Simulation summary

Q: What does DFT (PBEsol) give for the (001) Rh5Ni4 surface (I4/mmm, tetragonal) (5.5 Å slab)?
A: The calculated energy band gap is 0.00 eV.

Q: What does HSE06 hybrid DFT give for the (001) surface of Ge3Si (P21/m) (13.0 Å film, hydrogen-capped)?
A: The calculated energy band gap is 1.11 eV.

Q: What does HSE06 hybrid DFT give for the (001) surface of Ti2Ni3 (Cmcm) (4.3 Å film)?
A: The calculated energy band gap is 0.00 eV.

Q: What does HSE06 hybrid DFT give for a (001) film of ZrNb2Mo2 (~9 Å thick, indexed on the ordered crystal's axes)?
A: The calculated energy band gap is 0.00 eV.

Q: What does revTPSS give for beta-quartz silicon(IV) oxide?
A: The calculated energy band gap is 6.00 eV.
Experimentally, SiO2 (phase not stated) has a band gap of 9.0 eV (300 K).

Task: estimate the DD-r2SCANH result for cadmium pyrovanadate (Cd2V2O7) (C2/m, monoclinic).
Answer: calculated energy band gap 5.08 eV

Q: What does r2SCAN50 give for Ca4MnHgO6 (C2/m, monoclinic)?
A: The calculated energy band gap is 4.94 eV.

Task: estimate the DFT (PBEsol) result for the (10-10) PtAgBi2 surface (P-3m1, trigonal) (7.7 Å slab).
Answer: calculated energy band gap 0.00 eV

Task: estimate the HISS result for the (001) perovskite InCrO3 surface (5.2 Å slab) (remark: not the ground state).
Answer: calculated energy band gap 3.16 eV

Q: What does HSE06 hybrid DFT give for Y6In3O2 (I4/mmm)?
A: The calculated energy band gap is 0.00 eV.

Task: estimate the HSEsol result for Li2HfBr6 (P-31m, trigonal).
Answer: calculated energy band gap 4.40 eV

Task: estimate the HSEsol result for the (100) surface of VPd2NiGe2 (P21/m) (18.6 Å film).
Answer: calculated energy band gap 0.00 eV

Task: estimate the HSE12 result for MgCd2SSe2 (Imm2).
Answer: calculated energy band gap 2.52 eV

Q: What does r2SCAN+D3(BJ) give for the (010) AuAg3 surface (C2/m, monoclinic) (7.2 Å slab)?
A: The calculated energy band gap is 0.00 eV.

Task: estimate the HSE06 hybrid DFT result for a (110) film of MgYAuAg (about 7 Å thick, with mercury in place of the outermost silver).
Answer: calculated energy band gap 0.00 eV

Q: What does HSE06 hybrid DFT give for a (11-20) film of PtAg3 (approx. thickness: 8 Å, orientation: {110} (parent cubic basis), substitution: Au for outermost Ag)?
A: The calculated energy band gap is 0.00 eV.

Task: estimate the HSE06 hybrid DFT result for the (110) surface of Ti4MnRh3 (P4/mmm) (8.4 Å film).
Answer: calculated energy band gap 0.00 eV

Task: estimate the r2SCAN+SOC result for the (10-10) Nb3W2Mo4 surface (P-3m1, trigonal) (7.8 Å slab).
Answer: calculated energy band gap 0.00 eV

Task: estimate the HSE06 hybrid DFT result for the (100) AgCd2AlSe4 surface (I-42m, tetragonal) (6.0 Å slab).
Answer: calculated energy band gap 2.10 eV

Task: estimate the r2SCAN meta-GGA result for the (010) PtPd5 surface (C2/m, monoclinic) (16.5 Å slab).
Answer: calculated energy band gap 0.00 eV

Q: What does r2SCAN+rVV10 give for the (001) CoPd2 surface (I4/mmm, tetragonal) (5.5 Å slab)?
A: The calculated energy band gap is 0.00 eV.

Task: estimate the DFT (PBEsol) result for the (010) Ca4AuSnN2 surface (Amm2, orthorhombic) (7.0 Å slab).
Answer: calculated energy band gap 0.00 eV

Task: estimate the r2SCAN+rVV10 result for Mn2Zn5 (C2/c, monoclinic) (remark: not the ground state).
Answer: calculated energy band gap 0.00 eV

Task: estimate the WC result for the (100) surface of YAu3Ga2 (C2/m) (22.9 Å film).
Answer: calculated energy band gap 0.00 eV